Simulation summary

Calculations on the gas-phase dissociation Hf(OH)3⁺ → Hf(OH)2⁺ + OH with ωB97M-V//ωB97X-D3(BJ) (remark: not checked against measurements) yield a dissociation energy (T = 0 K) of 5.62 eV. With ωB97M-V//ωB97X-D3(BJ), we obtain for the gas-phase dissociation GaCpMe2⁻ (rearranged) → GaCpMe + CH3⁻ (remark: not checked against measurements) a dissociation energy (T = 0 K) of 3.17 eV. Calculations on the gas-phase dissociation PdBr2⁺ (rearranged) → PdBr⁺ + Br with ωB97M-V//ωB97X-D3(BJ) (remark: not checked against measurements; unsure, as CCSD(T) disagrees; includes a large, rough spin-orbit shift) yield a dissociation energy (T = 0 K) of 1.76 eV. With ωB97M-V//ωB97X-D3(BJ), we obtain for loss of F⁺ from gas-phase CF3Cl⁺ leaving neutral CF2Cl (remark: not checked against measurements) a dissociation energy (T = 0 K) of 10.46 eV. With ωB97M-V//ωB97X-D3(BJ), we obtain for the gas-phase reaction LaOBr⁻ → LaO⁻ + Br (remark: not checked against measurements) a dissociation energy (T = 0 K) of 4.30 eV. Calculations on the gas-phase reaction ZrF3(NH2)⁻ → ZrF2(NH2)⁻ + F with ωB97M-V//ωB97X-D3(BJ) (remark: not checked against measurements) yield a dissociation energy (T = 0 K) of 6.28 eV. With ωB97M-V//ωB97X-D3(BJ), we obtain for the gas-phase dissociation GaH(OMe)2⁻ → Ga(OMe)2⁻ + H (remark: not checked against measurements) a dissociation energy (T = 0 K) of 1.50 eV. Calculations on the gas-phase dissociation HiPr-fmd⁺ → CH3CHNCHNHCH(CH3)2⁺ + CH3 (parent molecule: N,N'-diisopropylformamidine) with ωB97M-V//ωB97X-D3(BJ) (remark: not checked against measurements) yield a dissociation energy (T = 0 K) of 0.87 eV. With ωB97M-V//ωB97X-D3(BJ), we obtain for the dissociation of Ir(SiH3)(CO)2⁺ into Ir(CO)2⁺ and SiH3 in the gas phase (remark: not checked against measurements; a ground state's spin is unsure) a dissociation energy (T = 0 K) of 3.39 eV. Calculations on loss of Br⁺ from gas-phase CrBr4⁺ leaving neutral CrBr3 with ωB97M-V//ωB97X-D3(BJ) (remark: not checked against measurements; unsure, as CCSD(T) disagrees; a ground state's spin is unsure) yield a dissociation energy (T = 0 K) of 3.23 eV. With ωB97M-V//ωB97X-D3(BJ), we obtain for the gas-phase dissociation RhMe(CO)2⁻ → RhMe(CO)⁻ + CO (remark: not checked against measurements) a dissociation energy (T = 0 K) of 1.21 eV. With ωB97M-V//ωB97X-D3(BJ), we obtain for gas-phase elimination of an atomic oxygen anion from SnO(OH)⁻ to leave Sn(OH) (remark: not checked against measurements) a dissociation energy (T = 0 K) of 4.79 eV.